- MnFe5P (P4/mmm): PBEsol (remark: doubtful) N(E) within ~0.2 eV of E_F 1.024 states/eV per atom, electron spin polarization in an energy window around E_F -26.82 %, maximum spin magnetic moment on a single atom 2.272 μ_B
- Rb2Au2SeS3 (Amm2): r²SCAN+rVV10 calculated band gap 1.3 eV
- NaRuF6 (R-3): HISS (remark: doubtful: it relaxed to a cell whose proportions differ from the given one's by over 8%) elastic Debye temperature θ_D 182.8 K
- MnNb2O6 (C2/m): TASK hole conductivity effective mass (directional harmonic mean) 1.192 m_e, maximum spin magnetic moment on a single atom 4.553 μ_B